Simulation summary

Mg6Si3Ge [Amm2] was studied in LDA, where its density of electronic states g(E) within roughly 0.4 eV on either side of the Fermi level equals 0.284 states/eV per atom.
Neutral $\mathrm{V_{Nb}}$ (site 3 of 5) in tetragonal SnZnNb$_{14}$ [P4/mmm, no. 123] (32-atom cell, chemical potentials of the pure elements) was studied in PET-OMAD-S (machine-learned potential), where its defect formation enthalpy ΔH$_f$ equals 1.73 eV.
Neutral $\mathrm{V_{Ti}}$ (site 2 of 2) in rhombohedral Ti$_2$LaNaO$_6$ [R3, no. 146] (40-atom supercell) was studied in rSCAN, where its total magnetization of the cell equals 4 Bohr magnetons and its highest spin magnetic moment among all atomic sites equals 0.709 Bohr magnetons.
cubic CuBaSi (0 0 1) [P2$_1$3, no. 198] (film thickness 6.5 Å) was studied in GGA-PBEsol, where its WF equals 2.95 eV.